Calculated properties

| crystal | space group | system | theory | remark | result |
|---|---|---|---|---|---|
| Pb2STe | R3m | - | MACE-MPA-0 (machine-learned potential) | - | mean atomic volume 33.1 Å3/atom |
| NiSb7Te6 | C2/m | close pair | SevenNet-l3i5+D3(BJ) (machine-learned potential) | doubtful | binding energy Eb of the defect pair (negative for attraction) 0.275 eV |
| monoclinic ZnCd2SeTe2 (010) surface | Cm | 4.4 Å slab | HSE03 | - | ionization potential (IP) 5.92 eV |
| hexagonal Al6Sc2Y (10-10) surface | P6/mmm | 13.4 Å slab | HSE06 | - | calculated band gap 0.00 eV |
| G-phase Al12Mn | - | chromium incorporated on the manganese sublattice (CrMn), 1 out of 4 | HSE06 | doubtful: it includes the strain energy of another functional's geometry | ΔE_sub -0.51 eV |
| hexagonal CuZr5Sb3 | P6_3/mcm | gold incorporated on the copper sublattice (AuCu), 1 out of 4 | BEEF-vdW | - | D(E) averaged from about 0.4 eV below to about 0.4 eV above EF 0.617 states/eV per atom |
| 9R-RuBaO3 | R-3m | selenium incorporated on the ruthenium sublattice (SeRu) (site 1 of 2), 1 out of 6 | HISS | - | D(E) averaged from about 0.4 eV below to about 0.4 eV above EF 0.004 states/eV per atom |
| BaCaSr2Cd4 | Pm | - | r2SCAN+SOC | doubtful: it includes the strain energy of another functional's geometry | BaSrCd2–CaSrCd2 mixing energy (R3m endmembers as reference) 2.928 meV per atom |